{"compound": "gaseous SeMe(OSiMe3)", "system": "name: methyl(trimethylsiloxo)selenium", "method": "ωB97M-V//ωB97X-D3(BJ)", "Se 4p share of the extra electron's orbital in the relaxed anion [%]": 53, "O 2p share of the extra electron's orbital in the relaxed anion [%]": 38, "root-mean-square radius of the extra electron's orbital in the relaxed anion [Å]": 2.0}